SnO (tin oxide) (space group Cmce), (001) surface by band alignment in G0W0 (on r2SCAN's bands) => ionisation energy of the most stable surface (G₀W₀) 5.94 eV, electron affinity from one-shot GW 3.57 eV; vs measured: SnO (P4/nmm): ionisation energy 4.65 eV (film, p-type, measured in air, photoelectron spectroscopy in air), electron affinity 3.8 eV (printed film about 4 nm thick, UPS)